Computed values

Calculations on interstitial H in 3C-SiC [F-43m] (net spin 1 μB at charge 0 and 0 μB at charge -1, in a metastable form at charge 0) with r2SCAN + one-dimensional multiphonon theory with HSE06 coupling (remark: one charge is never the lowest (negative U); such values missed their lab check badly, and real capture can be far faster) yield a direct NMP electron capture cross section, 300 K, charge state 0 of 8.6e-16 cm².
Calculations on a nearest-neighbor V_O–N_O pair in monoclinic gallium oxide (on O bonded to 4 Ga at 2.01 Å on average and O bonded to 4 Ga at 2.01 Å on average, magnetization 1 μB per cell at charge +2 and 0 μB per cell at charge +1, not the lowest-energy form at charge +2) with r2SCAN + one-dimensional multiphonon theory with HSE06 coupling (remark: the host also self-traps holes; the repulsion is overstated; such values missed their lab check badly, and real capture can be far faster) yield a direct nonradiative multiphonon hole capture cross section at T = 300 K, initial charge state +1 of 9.3e-23 cm².
With HSE06 + one-dimensional multiphonon theory, we obtain for Cu_Ti in anatase titanium dioxide [I4₁/amd] (net spin moment: 2 μB for charge -1, 1 μB for charge -2) (remark: the carrier changes its orbital on the way; the host also self-traps holes; other routes probably dominate; such values missed their lab check badly, and real capture can be far faster) a direct nonradiative multiphonon hole capture cross section at T = 300 K, initial charge state -2 of 3.6e-19 cm², a direct nonradiative multiphonon hole capture cross section at T = 150 K, initial charge state -2 of 3.5e-19 cm², a direct nonradiative multiphonon hole capture cross section at T = 450 K, initial charge state -2 of 4.2e-19 cm², a hole trapping coefficient at 300 K via direct multiphonon emission, trap charge state -2 prior to capture of 3.5e-12 cm³/s and an apparent activation energy E_σ for hole capture at charge -2, from the cross-section near 300 K of 0.01 eV.
Calculations on F on O's site next to In on Hf's site in monoclinic HfO2 [P21/c] (on the O site with 3 Hf neighbours at a mean 2.08 Å, net spin 1 μB at charge +1 and 0 μB at charge 0) with HSE06 + one-dimensional multiphonon theory (remark: the host also self-traps holes; from an extrapolated curve; such values missed their lab check badly, and real capture can be far faster) yield a direct nonradiative multiphonon hole capture cross section at T = 300 K, initial charge state 0 of 6.2e-16 cm², a direct nonradiative multiphonon hole capture cross section at T = 150 K, initial charge state 0 of 9.9e-17 cm², a direct nonradiative multiphonon hole capture cross section at T = 450 K, initial charge state 0 of 1.5e-15 cm², a hole trapping coefficient at 300 K via direct multiphonon emission, trap charge state 0 prior to capture of 4.1e-09 cm³/s and an apparent activation energy E_σ for hole capture at charge 0, from the cross-section near 300 K of 0.06 eV.
With HSE06 + one-dimensional multiphonon theory, we obtain for N_O in C-type yttrium oxide (net spin moment: 1 μB for charge 0, 0 μB for charge -1) (remark: the host also self-traps holes; other routes probably dominate; such values missed their lab check badly, and real capture can be far faster) a direct nonradiative multiphonon hole capture cross section at T = 300 K, initial charge state -1 of 4e-19 cm², a direct nonradiative multiphonon hole capture cross section at T = 150 K, initial charge state -1 of 1.3e-19 cm², a direct nonradiative multiphonon hole capture cross section at T = 450 K, initial charge state -1 of 1.7e-18 cm², a hole trapping coefficient at 300 K via direct multiphonon emission, trap charge state -1 prior to capture of 2.8e-12 cm³/s and an apparent activation energy E_σ for hole capture at charge -1, from the cross-section near 300 K of 0.08 eV.
Calculations on a nearest-neighbor V_Al–C_N pair in aluminum nitride (AlN) (net spin moment: 1 μB for charge +3, 0 μB for charge +2) with DD-r2SCAN + one-dimensional multiphonon theory with HSE06 coupling (remark: it has rearranged away from the named sites; the same atoms are lower as another defect; an unsure charge correction; the carrier changes its orbital on the way; from an extrapolated curve; the repulsion is overstated; such values missed their lab check badly, and real capture can be far faster) yield a direct nonradiative multiphonon hole capture cross section at T = 300 K, initial charge state +2 of 3e-21 cm².
With HISS + one-dimensional multiphonon theory with HSE06 coupling, we obtain for N on O's site next to a vacancy of Zn in InGaZnO4 [P2/m] (with its cations ordered, on the O site with 2 Ga + 2 Zn neighbours at a mean 1.99 Å, net spin 1 μB at charge +2 and 2 μB at charge +1, in a metastable form at charge +2) (remark: the same atoms are lower as another defect; such values missed their lab check badly, and real capture can be far faster) a direct nonradiative multiphonon hole capture cross section at T = 300 K, initial charge state +1 of 2.6e-18 cm².
With r2SCAN + one-dimensional multiphonon theory with HSE06 coupling, we obtain for Pt_Mg in magnesium oxide (MgO) (net spin moment: 1 μB for charge +1, 2 μB for charge 0) (remark: the carrier changes its orbital on the way; from an extrapolated curve; other routes probably dominate; such values missed their lab check badly, and real capture can be far faster) a direct nonradiative multiphonon hole capture cross section at T = 300 K, initial charge state 0 of 1.2e-21 cm².